formula  space group  case  method  remark  result
Ge₃Si₁₁  Imm2, orthorhombic  at 1.5 GPa  SevenNet-l3i5 (machine-learned potential)  -  mean atomic volume 20.7 Å3/atom
BiInCu₃Pd  P6̄m2, hexagonal  at 4 GPa  DFT (r2SCAN)  -  mean atomic volume 16.4 Å3/atom
ordered PbS₀.₅Se₀.₅  P3m1, trigonal  -  DFT (PBEsol)  -  enthalpy of formation -0.41 eV per atom
ZrTi₂Sr₃O₉  P4/mmm, tetragonal  -  rigid-ion Morse (force field)  -  second-order elastic constant C44 99.68 GPa
ordered Hf₀.₂₅Zr₀.₅Ti₀.₂₅O₂  Pmm2, orthorhombic  -  MACE-MPA-0 (machine-learned potential)  -  enthalpy of formation -3.35 eV per atom
MnFeNi6  P4/mmm  at 5 GPa  MEAM (force field)  -  mean atomic volume 11.0 Å3/atom
GeBiSbTe₄  R3̄m, rhombohedral  +2% uniaxial strain along [1-100], other dimensions held  r2SCAN+rVV10  -  average electron effective mass 0.17 m₀
CuFe₂MnGe₂  P3m1, trigonal  -  MACE-MPA-0 (machine-learned potential)  without LO-TO splitting  highest-frequency Γ mode without LO–TO splitting 233 cm⁻¹